First-principles data

[Co(HO2)(H2O)5]²⁺(aq), octahedral, quintet, ligand bound by 1 O, protonated at O; ligand, in any protonation state: peroxide | B3LYP-D4/C-PCM with no outer waters (remark: a ligand is largely a radical, so the oxidation state is only formal) | distance from the most positive H to its bonded O atom: 0.973 angstrom | zero-point energy: 368.1 kJ mol⁻¹ | CN(Co): 6
Si(C6H4O2)2(OH)2²⁻ (aq), octahedral, singlet, ligand bound by 4 phenolic O; ligand, in any protonation state: catecholate | B3LYP-D4/C-PCM with no outer waters | distance from the most positive H to its bonded O atom: 0.966 angstrom | zero-point energy: 535.9 kJ mol⁻¹ | CN(Si): 6
[In(OH)4]⁻ in aqueous solution, tetrahedral, singlet | B3LYP-D4/C-PCM with no outer waters | distance from the most positive H to its bonded O atom: 0.969 angstrom | zero-point energy: 126.4 kJ mol⁻¹ | symmetric In–L stretch frequency (harmonic): 500 cm^-1 | CN(In): 4
[CdF(OH)(H2O)3] in aqueous solution, distorted trigonal bipyramidal, singlet | B3LYP-D4/C-PCM with no outer waters (remark: a structure keeps a stray imaginary mode) | distance from the most positive H to its bonded O atom: 0.971 angstrom | zero-point energy: 219.6 kJ mol⁻¹ | CN(Cd): 5
aqueous [Ni(C4H4NO2)(H2O)5]⁺, octahedral, triplet, ligand bound by 1 amide N; ligand, in any protonation state: succinimidate | B3LYP-D4/C-PCM with no outer waters | distance from the most positive H to its bonded O atom: 0.971 angstrom | zero-point energy: 539.3 kJ mol⁻¹ | CN(Ni): 6
[Ge(HO2)(OH)3(H2O)] in aqueous solution, trigonal bipyramidal, singlet, ligand bound by 1 O, protonated at O; ligand, in any protonation state: peroxide | B3LYP-D4/C-PCM with no outer waters | distance from the most positive H to its bonded O atom: 0.972 angstrom | zero-point energy: 217.4 kJ mol⁻¹ | CN(Ge): 5
aqueous [Al(C2H4NO2)2(H2O)2]⁺, octahedral, singlet, ligand bound by 2 amine N and 2 carboxyl O; ligand, in any protonation state: glycinate | B3LYP-D4/C-PCM with no outer waters | distance from the most positive H to its bonded O atom: 0.972 angstrom | zero-point energy: 510.2 kJ mol⁻¹ | CN(Al): 6
[Ni(CH5N)(H2O)5]²⁺(aq), octahedral, triplet, ligand bound by 1 amine N; ligand, in any protonation state: methylamine | B3LYP-D4/C-PCM with no outer waters | distance from the most positive H to its bonded O atom: 0.971 angstrom | zero-point energy: 502.7 kJ mol⁻¹ | CN(Ni): 6
aqueous [In(C5H7NO4)(H2O)3]⁺, distorted octahedral, singlet, ligand bound by 1 amine N and 2 carboxyl O; ligand, in any protonation state: L-glutamate | B3LYP-D4/C-PCM with no outer waters | distance from the most positive H to its bonded O atom: 0.973 angstrom | zero-point energy: 538.5 kJ mol⁻¹ | CN(In): 6
aqueous [Ti(CH3O3S)(OH)3(H2O)2], distorted octahedral, singlet, ligand bound by 1 sulfuryl O; ligand, in any protonation state: methanesulfonate | B3LYP-D4/C-PCM with no outer waters | distance from the most positive H to its bonded O atom: 0.971 angstrom | zero-point energy: 365.8 kJ mol⁻¹ | CN(Ti): 6
aqueous [Fe(C3H4N2)(H2O)5]²⁺, octahedral, quintet, ligand bound by 1 ring N, protonated at ring N; ligand, in any protonation state: pyrazole | B3LYP-D4/C-PCM with no outer waters | distance from the most positive H to its bonded O atom: 0.971 angstrom | zero-point energy: 510.3 kJ mol⁻¹ | CN(Fe): 6
[Fe(NO3)3(H2O)2] in aqueous solution, pentagonal bipyramidal, sextet, ligand bound by 5 O; ligand, in any protonation state: nitrate | B3LYP-D4/C-PCM with no outer waters | distance from the most positive H to its bonded O atom: 0.973 angstrom | zero-point energy: 257.9 kJ mol⁻¹ | CN(Fe): 7